Task: estimate the GGA-PBEsol result for B2AsSb (R3m) (+1.5% uniaxial strain along [0001]).
Answer: bulk modulus 113 GPa

Q: What does PET-OMAD-S (machine-learned potential) give for Ga2PAs (P-4m2)?
A: The bulk modulus is 71 GPa.

In experiments on CdO (Fm-3m), the bulk modulus is 140 GPa.
Q: What does GGA-PBEsol give for cadmium(II) oxide (Fm-3m)?
A: The bulk modulus is 146 GPa.

Q: What does GGA-PBEsol give for ordered Sc0.5Al0.5N (P4/mmm) (-0.5% uniaxial strain along [110])?
A: The bulk modulus is 229 GPa.

Task: estimate the GGA-PBEsol result for Lu3TiH8 (Pm-3m).
Answer: bulk modulus 108 GPa

Q: What does LDA give for zvyagintsevite (Pd3Pb)?
A: The bulk modulus is 178 GPa.

Q: What does GGA-PBEsol give for IrCu2 (I4/mmm)?
A: The bulk modulus is 224 GPa.

Task: estimate the r²SCAN result for HfZrCN (P4/mmm).
Answer: bulk modulus 257 GPa

Task: estimate the GGA-PBEsol result for Ti2PtAl (P3m1).
Answer: bulk modulus 149 GPa

Q: What does GGA-PBEsol give for TiAlN2 (P4/mmm)?
A: The bulk modulus is 274 GPa.

Task: estimate the r²SCAN result for NbWCo6 (P-6m2).
Answer: bulk modulus 286 GPa

Task: estimate the GGA-PBEsol result for ordered Ta0.25Nb0.75C (Pm-3m).
Answer: bulk modulus 328 GPa